DFT results

## (101)-oriented α-cristobalite SiO2 with a single-silanol surface concentration of 4.9 × 10¹⁴ cm⁻², C atom (in C4H10AlO4; bonded to 3 H and Al) of the adsorbed product of the step O-AlMe(OiPr)* + O3 → O-AlMe(OCMe2-OOOH)* (earlier: AlMe2(OiPr) monomer binds at O-H and loses Me as CH4), adsorbed at an areal density of 0.61/nm²
r²SCAN on r²SCAN+rVV10 geometries results
remark: the product may have lower forms
Bader charge of C (ground state): -0.71 e
Bader charge of C (with the core hole, counting its charge): -1.35 e
adsorbate's gain of Bader electrons with the core hole (which overstates the charge transfer): 0.09